{"compound": "low-cristobalite SiO₂ (101) facet terminated by single silanols at 4.9/nm²", "system": "C atom (in C4H10GaO3; bonded to 3 H and C; one of 2 alike) of the adsorbed product of the step O-GaEt2* + O3 → O-GaEt(OOOEt)* (earlier: GaEt3 binds at O-H and loses Et as C2H6), surface concentration Γ = 0.61 nm⁻²", "method": "r2SCAN ΔSCF on r2SCAN+rVV10 geometries", "remark": "its lab check passed, but had no case like this; the product may have lower forms", "C 1s BE (vs. E_vac of the adsorbate-free surface, one-point calibration to experiment) [eV]": 290.05}